formula & space group & system & method & remark & magnetization M [μB per atom] \\
\hline
rhombohedral RuCo3Cu(11-20) & R3m & thickness t = 5.1 Å & DFT (r2SCAN) & - & 1.13 \\
orthorhombic Mn5FeCo6(010) & Cmmm & thickness t = 11.9 Å & DFT (PBEsol) & - & 2.09 \\
monoclinic Cs4RhO4(010) & C2/m & thickness t = 9.9 Å & hybrid DFT (HSE06) & - & 0.33 \\
rhombohedral VCoSi(11-20) & R-3m & thickness t = 7.5 Å & DFT (PBEsol) & - & 0.33 \\
hexagonal MoCo5(10-10) & P-62m & thickness t = 15.1 Å & DFT (r2SCAN) & doubtful & 1.20 \\
trigonal Fe2Co3Pd3 & P3m1 & - & DFT (r2SCAN) & - & 1.59 \\
Ni3Sn-type UPt3(0001) & - & thickness t = 5.0 Å & HISS & - & 0.52 \\
U2PtC2 & I4/mmm & (110) surface, 7.4 Å film & DFT (r2SCAN) & - & 0.76 \\
NiO & I4/mmm & - & LDA+U+SOC & - & 1.00 \\
tetragonal Nb5CrMn4(110) & P4/mmm & thickness t = 6.4 Å & DFT (r2SCAN) & - & 0.72 \\
cubic PuB12(001) & Fm-3m & thickness t = 11.1 Å & DFT (LDA) & - & 0.36 \\
ScTiCo2 & - & (110)-oriented film, slab thickness of about 8 Å & DFT (r2SCAN) & doubtful & 0.16 \\
orthorhombic K2Pd2CoS4(110) & Fmmm & thickness t = 5.3 Å & PBEsol+SOC & - & 0.26 \\
rhombohedral Co2AgCu(11-20) & R-3m & thickness t = 6.5 Å & DFT (r2SCAN) & - & 0.95 \\
trigonal Nd2O2S & P-3m1 & - & v2-sregTM & - & 1.20 \\
tetragonal Ti4VGa3(100) & I4/mcm & thickness t = 10.0 Å & DFT (r2SCAN) & doubtful & 0.35 \\
tetragonal Fe5PtPd4(110) & P4/mmm & thickness t = 7.6 Å & HISS & doubtful: the run may have ended in a false, metastable or unconverged electronic or spin state & 1.87 \\
VWSn & I4/mmm & (110) surface, 8.9 Å film & WC & - & 0.21 \\
Cu2CrSiSe4 & Fmm2 & - & DFT (PBEsol) & - & 0.50 \\
tetragonal VGa3(100) & I4/mmm & thickness t = 5.5 Å & hybrid DFT (HSE06) & doubtful: the cell may not be fully relaxed & 0.51 \\
FeIr4Zn & - & (110)-oriented film, slab thickness of about 8 Å & DFT (LDA) & not the ground state & 0.39 \\
orthorhombic ordered SrMn2Si1.5Ge0.5 & Amm2 & - & DFT (PBEsol) & - & 0.77 \\
Cs2Rh2NiS4 & Fmmm & (110) surface, 5.1 Å film & DFT (r2SCAN) & - & 0.22 \\
double perovskite Ba2YOsO6(110) & - & thickness t = 11.8 Å & DFT (r2SCAN) & not the ground state & 0.28 \\
Ti6Bi2P & - & (10-10)-oriented film, ≈12-Å-thick layer with the outermost Ti substituted by Sc, indices in the ordered crystal's lattice basis & DFT (PBEsol) & doubtful & 0.07 \\
MnGe4Se5 & I4 & (100) surface, 8.7 Å film & DFT (LDA) & - & 0.50 \\
orthorhombic MnPt3Cu(110) & Cmcm & thickness t = 7.6 Å & HSE12s & not the ground state & 1.02 \\
Mn4CuAl5 & P4/mmm & (110) surface, 5.8 Å film & hybrid DFT (HSE06) & - & 1.35 \\
rhombohedral RhPt2Zn & R-3m & - & DFT (PBEsol) & - & 0.12 \\
Fe4Co & Fmmm & (010) surface, 7.9 Å film & DFT (PBEsol) & - & 2.35 \\
NiPtO3 & R-3 & (11-20) surface, 5.1 Å film & DFT (PBEsol) & not the ground state & 0.18 \\
tetragonal IrCo4 & I4/mmm & - & DFT (PBEsol) & - & 1.20 \\